{"formula": "NiAl (CsCl prototype) with Ni replaced by Mn at the Σ5 [001](310) STGB", "case": "solute coverage 1.29 atoms/nm²", "xc": "r²SCAN", "remark": "not checked against measurements", "ΔE_seg, most stable site, referenced to the like site in bulk NiAl (negative for binding) [eV]": -0.69}